Calculated properties

formula & symmetry & case & theory & remark & result \\
\hline
IrP2(010) & P2_1/c, #14 & outermost layer P, subsurface Ir, from the bulk band edges & r²SCAN & - & IP 5.88 eV \\
Sr0.25Ca0.75Ta2O6 & Pnma & random alloy & r²SCAN & - & mixing enthalpy 3.2 meV per atom; symmetric Margules parameter W 0.155 eV per shared site; ρ 7.46 g/cm^3; V/V_Vegard − 1 0.1 % \\
ZrCl & R-3m & - & r²SCAN+rVV10 & - & area-normalized exfoliation energy 16.9 meV/Å²; E_exf 43 meV per atom; monolayer DOS at EF 0.23 per eV per atom; valence–conduction band overlap in the monolayer 0.21 eV; work function W of the 2D sheet 3.80 eV \\
Sr2CdAs2(010) & Cmc2_1, #36 & outermost layer Sr, subsurface As and Cd & r²SCAN+rVV10 & - & theoretical surface gap 0.98 eV \\
CaCrP2O7(001) & P-1, #2 & outermost layer CaO, subsurface O, from the bulk band edges & HSE & - & IP 6.00 eV \\
LaY7O12 & C2/c, #15 & F-on-O substitution (F_O), site 8f at 0.13 0.36 0.03, in the growth that favours it most & r²SCAN with HSE06 band edges & further charges may be stable & defect formation energy at the valence band maximum (q = +1) -3.83 eV; defect formation energy at the valence band maximum (q = -1) 6.47 eV \\
ScAlCO & R-3m & (0001) surface, ending in half a plane of Sc over O, from the bulk band edges & r²SCAN & - & electron affinity 1.91 eV \\
CdZnS2 & Pmc2_1, #26 & In-on-Cd substitution (In_Cd) & HSE & further charges may be stable & (0/+) CTL above the VBM 2.58 eV; (0/+) CTL below the CBM 0.03 eV \\